First-principles data

MgInZr8Cu2 (I4/mmm) was studied in PET-OMat-S (machine-learned potential), where its formation energy equals -0.14 eV per atom.

IrRhCdGa (F-43m) was studied in HSE, where its formation energy equals -0.37 eV per atom.